Computed values

Formula & Space group & Method & Result \\
\hline
SrPdAgSb2 & P4/nmm & r²SCAN & elastic constant C$_{11}$ 95.2 GPa; elastic constant C$_{12}$ 49.5 GPa; elastic constant C$_{13}$ 59.9 GPa; elastic constant C$_{33}$ 102 GPa; elastic constant C$_{44}$ 23.4 GPa; elastic constant C$_{66}$ 20.8 GPa \\
Mo2CoRh & Pmmm & r²SCAN & EFG V$_{zz}$ (Mo) 1.00 ×10²¹ V/m²; η$_{Q}$(Mo) 0.08; size of the Mo NMR quadrupolar coupling C$_{Q}$ 0.531 MHz; highest Mo NQR frequency 0.159 MHz; EFG V$_{zz}$ (Co) 2.28 ×10²¹ V/m²; η$_{Q}$(Co) 0.18 \\
Rh$_{2}$FeO$_{6}$ & P$\bar{3}$1m, trigonal & r2SCAN+U & D(E$_{F}$) 0.39 per eV per atom \\
SrPbF4 & P4/mmm & r²SCAN & electron effective mass 0.52 m_0 \\
AlFeHf & Imma, orthorhombic & r²SCAN & R(450 nm) 50 %; R(550 nm) 52 %; R(633 nm) 55 %; R(650 nm) 55 % \\
PbAgLi$_{2}$F$_{8}$ & Cmmm, orthorhombic & r²SCAN & ΔE$_{f}$ -2.25 eV per atom \\
AlIr$_{3}$Sc$_{4}$ & P4/mmm, tetragonal & r²SCAN & R(450 nm) 32 %; R(550 nm) 43 %; R(633 nm) 56 %; R(650 nm) 57 % \\
Sn$_{3}$Sc$_{9}$N$_{2}$ & P$\bar{3}$m1, trigonal & r²SCAN & intraband plasma frequency 2.27 eV; √⟨v_F²⟩ 2.44 ×10⁵ m/s; λ × ρ$_{0}$ 25.3 ×10⁻¹⁶ Ω m²; lowest plasma frequency ω$_{p}$ 2.12 eV; maximum plasma frequency 2.35 eV; product of bulk resistivity and mean free path (ρ$_{0λ}$) along the optimal axis 23.5 ×10⁻¹⁶ Ω m² \\
Mn2Bi3 & R-3c & r²SCAN & intraband plasma frequency 4.01 eV; √⟨v_F²⟩ 5.56 ×10⁵ m/s; λ × ρ$_{0}$ 18.9 ×10⁻¹⁶ Ω m²; lowest plasma frequency ω$_{p}$ 3.89 eV; maximum plasma frequency 4.22 eV; product of bulk resistivity and mean free path (ρ$_{0λ}$) along the optimal axis 16.7 ×10⁻¹⁶ Ω m² \\
Ir$_{2}$YB$_{2}$C & I4/mmm, tetragonal & r²SCAN & elastic constant C$_{11}$ 349 GPa; elastic constant C$_{12}$ 194 GPa; elastic constant C$_{13}$ 188 GPa; elastic constant C$_{33}$ 339 GPa; elastic constant C$_{44}$ 39.3 GPa; elastic constant C$_{66}$ 171 GPa \\
In$_{3}$ZnPd$_{4}$Sr$_{2}$ & P$\bar{4}$m2, tetragonal & r²SCAN & V/N 22.7 Å^3/atom \\
MgTaCoRu & F-43m & r²SCAN & minimum Mg–Ru interatomic distance 2.65 Å; minimum Ta–Co interatomic distance 2.65 Å \\
CoAcNaO$_{4}$ & P2$_{1}$/m, monoclinic & HSE06 & calculated direct band gap 3.15 eV; calculated band-gap energy (incl. SOC) 3.14 eV \\
VCa$_{5}$N$_{5}$ & Pbcm, orthorhombic & r²SCAN & bulk elastic modulus 101 GPa \\
PdNi$_{2}$Ge$_{4}$ & R$\bar{3}$m, rhombohedral & r²SCAN & ΔE$_{f}$ -0.22 eV per atom \\
kagome metal Bi$_{5}$Ti$_{3}$Cs & - & r2SCAN+rVV10 & interband part of Im ε(ω) at a photon energy of 0.5 eV 29; interband part of Im ε(ω) at a photon energy of 0.75 eV 9.4; interband part of Im ε(ω) at a photon energy of 1 eV 8.4; interband part of Im ε(ω) at a photon energy of 1.25 eV 17; interband part of Im ε(ω) at a photon energy of 1.5 eV 10; interband part of Im ε(ω) at a photon energy of 2 eV 8.7 \\